trigonal TaMoS2Se2 (P3m1, #156) / optB88-vdW / volume per atom: 20.7 Å³ per atom
rock-salt AgF (Fm-3m, #225) / PBE / Fermi velocity averaged over the Fermi surface: 2.015 10⁵ m/s
orthorhombic Ta2WMoS8 (Pmm2, #25), uniaxial [100] strain of +1.6% / PBE+D3(BJ) / calculated band gap E_g: 0.00 eV
LaB3C3 (R3m) / PET-OMat-S (machine-learned potential) (remark: doubtful: it relaxed to a cell whose proportions differ from the given one's by over 8%) / lowest zone-center optical phonon frequency (negative if imaginary): -93.40 cm^-1
hexagonal InCuGa2O4 (P-6m2, #187), (10-10) biaxial strain, ε = -1.6% / PBEsol / cell length c: 12.05 Å / mass per unit volume: 6.849 g/cm^3 / mean NN distance: 1.948 Å / shortest O–neighbor distance in the first coordination shell: 1.822 Å / longest O bond length in the first coordination shell: 2.214 Å / lattice strain Δd/d_0 of the (10-10) planes: 1.108 %
LuNi2P2C (I4/mmm) / PBE / mass per unit volume: 7.643 g/cm^3 / mean NN distance: 2.032 Å / lattice parameter a: 3.661 Å / cell length c: 11.88 Å / average distance from the P site to its first coordination shell: 1.727 Å
triclinic NaHZnP2O7 (P-1, #2), uniaxial [100] strain of +3% / PBE / E_strain: 1.455 meV atom⁻¹ / uniaxial stress σ (positive in tension): 1.292 GPa
Li2CaSiO4 (P3121) / MACE-MPA-0 (machine-learned potential) / bulk modulus B: 81 GPa